Computed values

Ca4Se2BrCl3 [Cm] / HISS / calculated smallest direct gap 4.820 eV
stannite CdCu2SiTe4 [I-42m] / SCAN+rVV10 / calculated band gap 0.66 eV
MoVSi3Ge [Cm] / PET-MAD-S 1.6 (machine-learned potential) / volume 13.3 Å³ per atom
HfSiC2 [Pmc2_1] / PET-OMAD-S (machine-learned potential) / energy of formation -0.15 eV per atom
ordered In0.75Al0.25Bi [P-4m2] / DFT-PBEsol / energy of formation 0.08 eV per atom
Ga2Cd2Sr [I4/mmm] / DFT (r2SCAN) / resistivity from phonons at 300 K (in the basal plane) 14.66 μΩ cm / resistivity from phonons at 300 K (along c) 8.529 μΩ cm / electron-phonon coupling constant λ 0.341 / electrons' mean free path at 300 K 12.78 nm
GaZr4N2S [P-6m2] / SevenNet-0 (machine-learned potential) / bulk modulus 142 GPa
WNb3CN2 [Imm2] / DFT-PBEsol / bulk modulus 316 GPa
Cs2AgAs [Cmcm], +3% biaxial strain in the (001) plane / DFT (r2SCAN) / lattice constant a 11.51 Å / lattice constant b 8.431 Å / lattice constant c 6.299 Å / density 4.874 g/cm³ / mean distance to the nearest neighbour 3.184 Å / shortest distance from Ag to its first shell of neighbours 2.550 Å
Ca2SrTeO6 [R-3] / DFT (r2SCAN) / lattice constant a 5.923 Å / lattice constant c 14.11 Å / density 4.549 g/cm³ / mean distance to the nearest neighbour 2.064 Å
Ru2HfGe [Fm-3m] / DFT (r2SCAN) (remark: doubtful: the gap is so narrow that the bands may be crossed or inverted) / calculated band gap 0.03 eV
CdAuNiSr [R3m], +4.5% biaxial strain in the (11-20) plane / DFT-PBEsol / calculated band gap 0.00 eV
ZnMgLi2N2 [R3m], +1.5% shear strain between [11-20] and [1-100] / hybrid DFT (HSE06) / calculated band gap 2.61 eV
NbTaTi2C4 [Pmmm] / DFT (r2SCAN) / energy of formation -0.93 eV per atom
Y3CuPbS7 [P63] / DFT-PBEsol (remark: doubtful) / static permittivity 19.5
GeTi2SiSb2 [P-4m2] / PBEsol+DMFT / largest lasting moment of a d shell in the paramagnet 0.089 μB / largest instantaneous moment of a d shell 1.646 μB / mass enhancement of the quasiparticles 1.121
NbHfBN [R3m] / hybrid DFT (HSE06) / calculated band gap 0.00 eV
mercury(II) chloride [P3m1] / r2SCAN+rVV10 (remark: without LO-TO splitting) / top optical phonon 221 cm⁻¹
Lu3CuO6 [P-1], +1% uniaxial strain along [100] / hybrid DFT (HSE06) / lowest optical phonon at the zone centre (negative if imaginary) 84.89 cm⁻¹
delafossite silver indium oxide [R-3m], -2% uniaxial strain along [11-20] / mBEEF / energy relative to the unstrained cell 3.033 meV/atom / uniaxial stress, positive in tension -2.821 GPa
VTi4HfN6 [P4/mmm] / PET-OMAD-S (machine-learned potential) / volume 9.6 Å³ per atom
In6Cu2YLa [Amm2] / PET-MAD-S 1.6 (machine-learned potential) / transverse speed of sound in a polycrystal 2.060 km/s / elastic Debye temperature 241.1 K
Y2Sc3In2N7 [R3m], -3% biaxial strain in the (0001) plane / hybrid DFT (HSE06) / volume 12.0 Å³ per atom
In5N4As [I-4m2] / DFT (LDA) / density of states within about 0.2 eV of the Fermi level 0.138 states/eV per atom